Relaxed structures from a DFT study of a CuInP2S6-type monolayer of AgBiP2Se6

They can include metastable forms, forms that only their symmetry keeps from distorting, and reference structures, such as a clean host or a free molecule. Many lattices were held, and may come from another functional.

A free-standing sheet (1 Ag, 1 Bi, 2 P and 6 Se atoms), relaxed in r2SCAN+rVV10 with the lattice free:
10
Lattice="5.7725 -3.3327 0 5.7725 3.3327 0 0 0 18" pbc="T T F"
Se 5.707 -1.248 7.203
Se 1.838 -0.986 7.203
Se 4 2.234 7.203
P 0 0 7.863
Ag 3.848 0 9
Bi 7.697 0 9
P 0 0 10.137
Se 4 -2.234 10.797
Se 1.838 0.986 10.797
Se 5.707 1.248 10.797

A free-standing sheet (2 Ag, 2 Bi, 4 P and 12 Se atoms), relaxed in r2SCAN+rVV10:
20
Lattice="5.7687 -3.3306 0 11.5374 6.6611 0 0 0 18" pbc="T T F"
Se 5.705 -1.248 7.201
Se 1.839 -0.986 7.201
Se 11.47 2.085 7.204
Se 3.995 2.234 7.202
Se 7.605 2.345 7.203
Se 9.767 5.56 7.202
P 0.001 -0.001 7.862
P 11.536 0.001 7.864
Ag 3.853 -0.003 8.998
Bi 7.692 0 9.001
Ag 9.608 3.336 9.002
Bi 13.46 3.331 8.999
P 0.002 -0.001 10.136
P 11.536 0.001 10.138
Se 3.997 -2.234 10.797
Se 1.84 0.984 10.796
Se 9.764 1.1 10.799
Se 5.701 1.247 10.798
Se 7.604 4.317 10.799
Se 11.475 4.576 10.798

A free-standing sheet (2 Ag, 2 Bi, 4 P and 12 Se atoms), relaxed in r2SCAN+rVV10:
20
Lattice="5.7687 -3.3306 0 11.5374 6.6611 0 0 0 18" pbc="T T F"
Se 5.583 -1.246 7.208
Se 1.898 -0.881 7.208
Se 4.056 2.127 7.208
Se 11.352 2.085 7.208
Se 7.667 2.449 7.208
Se 9.825 5.458 7.208
P 0 0 7.836
P 5.769 3.331 7.836
Bi 7.692 0 8.877
Bi 13.46 3.331 8.877
Ag 3.846 0 9.24
Ag 9.615 3.331 9.24
P 0 0 10.108
P 5.769 3.331 10.108
Se 7.543 -2.239 10.792
Se 9.705 0.991 10.792
Se 13.312 1.091 10.792
Se 5.827 1.248 10.792
Se 15.474 4.322 10.792
Se 11.595 4.579 10.792

A free-standing sheet (1 Ag, 1 Bi, 2 P and 6 Se atoms), relaxed in r2SCAN with the lattice free:
10
Lattice="5.8109 -3.3549 0 5.8109 3.3549 0 0 0 18" pbc="T T F"
Se 5.714 -1.267 7.34
Se 1.856 -0.96 7.34
Se 4.051 2.227 7.34
P 0 0 7.986
Bi 7.748 0 9.09
Ag 3.874 0 9.21
P 0 0 10.256
Se 4.013 -2.295 10.92
Se 1.817 1.027 10.92
Se 5.792 1.268 10.92

A free-standing sheet (1 Ag, 1 Bi, 2 P and 6 Se atoms), relaxed in r2SCAN:
10
Lattice="5.8109 -3.3549 0 5.8109 3.3549 0 0 0 18" pbc="T T F"
Se 5.753 -1.268 7.209
Se 1.837 -0.993 7.209
Se 4.032 2.261 7.209
P 0 0 7.865
Ag 3.874 0 9
Bi 7.748 0 9
P 0 0 10.135
Se 4.032 -2.261 10.791
Se 1.837 0.993 10.791
Se 5.753 1.268 10.791

A free-standing sheet (1 Ag, 1 Bi, 2 P and 6 Se atoms), relaxed in r2SCAN:
10
Lattice="5.8109 -3.3549 0 5.8109 3.3549 0 0 0 18" pbc="T T F"
Se 5.696 -1.267 7.213
Se 1.861 -0.947 7.211
Se 4.056 2.213 7.215
P 11.62 0 7.855
Bi 7.747 0.002 8.947
Ag 3.884 -0.003 9.114
P 5.811 -3.354 10.125
Se 4.005 -2.308 10.793
Se 1.811 1.04 10.789
Se 5.808 1.27 10.795

A free-standing sheet (1 Ag, 1 Bi, 2 P and 6 Se atoms), relaxed in r2SCAN with the lattice free:
10
Lattice="5.8115 -3.3553 0 5.8115 3.3553 0 0 0 18" pbc="T T F"
Se 5.753 -1.268 7.209
Se 1.837 -0.993 7.209
Se 4.033 2.261 7.209
P 0 0 7.865
Ag 3.874 0 9
Bi 7.749 0 9
P 0 0 10.135
Se 4.033 -2.261 10.791
Se 1.837 0.993 10.791
Se 5.753 1.268 10.791

A free-standing sheet (1 Ag, 1 Bi, 2 P and 6 Se atoms), relaxed in PBEsol with the lattice free:
10
Lattice="5.7384 -3.3131 0 5.7384 3.3131 0 0 0 18" pbc="T T F"
Se 5.645 -1.216 7.218
Se 1.863 -0.967 7.218
Se 3.969 2.183 7.218
P 0 0 7.865
Ag 3.826 0 9
Bi 7.651 0 9
P 0 0 10.135
Se 3.969 -2.183 10.782
Se 1.863 0.967 10.782
Se 5.645 1.216 10.782

A free-standing sheet (2 Ag, 2 Bi, 4 P and 12 Se atoms), relaxed in PBEsol:
20
Lattice="5.7077 -3.2953 0 11.4154 6.5907 0 0 0 18" pbc="T T F"
Se 5.342 -1.199 7.241
Se 1.999 -0.732 7.241
Se 4.075 1.93 7.241
Se 11.05 2.097 7.241
Se 7.706 2.563 7.241
Se 9.782 5.226 7.241
P 0 0 7.788
P 5.708 3.295 7.788
Bi 7.61 0 8.718
Bi 13.318 3.295 8.718
Ag 3.805 0 9.555
Ag 9.513 3.295 9.555
P 0 0 10.055
P 5.708 3.295 10.055
Se 7.421 -2.086 10.759
Se 9.512 0.879 10.759
Se 5.898 1.207 10.759
Se 13.129 1.209 10.759
Se 15.219 4.175 10.759
Se 11.606 4.502 10.759

A free-standing sheet (1 Ag, 1 Bi, 2 P and 6 Se atoms), relaxed in LDA with the lattice free:
10
Lattice="5.6777 -3.278 0 5.6777 3.278 0 0 0 18" pbc="T T F"
Se 5.565 -1.189 7.229
Se 1.866 -0.947 7.229
Se 3.925 2.136 7.229
P 0 0 7.867
Ag 3.785 0 9
Bi 7.57 0 9
P 0 0 10.133
Se 3.925 -2.136 10.771
Se 1.866 0.947 10.771
Se 5.565 1.189 10.771

A free-standing sheet (2 Ag, 2 Bi, 4 P and 12 Se atoms), relaxed in LDA:
20
Lattice="5.6486 -3.2612 0 11.2972 6.5225 0 0 0 18" pbc="T T F"
Se 5.245 -1.172 7.26
Se 2.011 -0.695 7.26
Se 4.041 1.867 7.26
Se 10.893 2.089 7.26
Se 7.66 2.566 7.26
Se 9.69 5.128 7.26
P 0 0 7.785
P 5.649 3.261 7.785
Bi 7.531 0 8.685
Bi 13.18 3.261 8.685
Ag 3.766 0 9.602
Ag 9.414 3.261 9.602
P 0 0 10.042
P 5.649 3.261 10.042
Se 7.348 -2.042 10.74
Se 9.391 0.862 10.74
Se 5.855 1.179 10.74
Se 12.997 1.219 10.74
Se 15.04 4.124 10.74
Se 11.503 4.441 10.74
